1. BaCaIn2Al2Te8 [P422], (001) plane strained biaxially by -1%: r²SCAN atomic volume 35.4 Å³/atom
2. RbSnAs [R3m]: GGA-PBEsol hole effective mass (harmonic mean over directions) 0.232 m_e, arithmetic mean of the Voigt and Reuss shear moduli 17.05 GPa, Young's modulus E in the Hill approximation 42.38 GPa, c11 55.38 GPa, c12 17.30 GPa
3. Cs2K2AgAuSb2 [P-1]: rev-vdW-DF2 calculated bandgap 0.95 eV
4. In4TeSe2S [Cm], -3% biaxial strain in the (100) plane: HSE06+D3(BJ) calculated bandgap 1.69 eV
5. WCuAl2 [I4/mmm]: MACE-MPA-0 (machine-learned potential) lowest q = 0 optical phonon frequency ν_opt (minus sign if imaginary) 61.33 cm-1
6. La3P2Se [C2/m]: r²SCAN atomic volume 28.1 Å³/atom
7. intermetallic NaSrZnBi [F-43m], at the lattice parameters of NaSrHgBi: GGA-PBEsol lowest q = 0 optical phonon frequency ν_opt (minus sign if imaginary) 52.14 cm-1
8. intermetallic NbRh2Al3 [P4/mmm]: r²SCAN atomic volume 14.4 Å³/atom
9. HgZn3STe3 [P3m1], (10-10) plane strained biaxially by +0.8%: PBEsol+U atomic volume 26.9 Å³/atom
10. BeCd6SeTe6 [R3m]: r²SCAN average electron effective mass 0.12 m_e
11. barium silver bismuth telluride (BaAgBiTe3) [P21/m]: r²SCAN formation enthalpy -0.85 eV/atom
12. intermetallic LaIr2Zn2 [I4/mmm]: MACE-MPA-0 (machine-learned potential) arithmetic mean of the Voigt and Reuss shear moduli 10.89 GPa, Young's modulus E in the Hill approximation 31.63 GPa, c11 145.0 GPa, c12 84.19 GPa, c13 98.83 GPa, c33 134.4 GPa
13. Sr4Ir4CdInSi2 [I4mm]: r2SCAN+SOC formation enthalpy -0.54 eV/atom
14. InGa3PSbAs2 [Pmm2]: r2SCAN+D3(BJ) energy of mixing ΔE_mix (reference states: InGa3PAs3 and InGa3PSb3, both in space group Pmm2) 3.292 meV/atom
15. Li7TaO6 [R3], -1.5% biaxial strain in the (11-20) plane: r²SCAN static dielectric constant 11.7
16. Ga4NSbPAs [I-4]: WC (remark: doubtful: it includes the strain energy of another functional's geometry) energy of mixing ΔE_mix (reference states: Ga4NP2As and Ga4NSb2As, both in space group I-42m) 9.904 meV/atom
17. BeCd2Te3 [Cmc21], on the lattice of BeHg2Te3: HSE calculated smallest direct gap 2.241 eV
18. Nb4Se7S [R3m]: HSE06+D3(BJ) formation enthalpy -1.01 eV/atom
19. intermetallic FeRh2In [R-3m]: SevenNet-0 (machine-learned potential) (remark: not the ground state) atomic volume 15.3 Å³/atom
20. calcium cadmium phosphide (Ca3Cd2P4) [C2/m]: r²SCAN lowest q = 0 optical phonon frequency ν_opt (minus sign if imaginary) 75.65 cm-1
21. face-centered cubic Pt, (110) plane strained biaxially by +0.5%: SOGGA electronic DOS in a window of about ±0.2 eV centered on the Fermi energy 1.743 states/eV per atom, average electron speed at the Fermi level 4.426 10⁵ m/s, ħω_p (directional average) 8.950 eV, direction-averaged resistivity scaling figure of merit (ρ0λ) 3.413 10⁻¹⁶ Ω m², strain-induced change in total energy 0.870 meV/atom, average in-plane stress (tensile positive) 1.873 GPa [experimental value: unstrained Pt (fcc, Fm-3m): plasma energy 5.15 eV (optical)]
22. TaPt [Pmma]: r2SCAN+SOC atomic volume 16.2 Å³/atom
23. intermetallic TaAu [Pmmn]: DFT-LDA shear sound speed (polycrystalline) 2.075 km/s, Debye temperature derived from elastic moduli 270.3 K
24. MgAlAsO [Pca21]: GGA-PBEsol average electron effective mass 0.18 m_e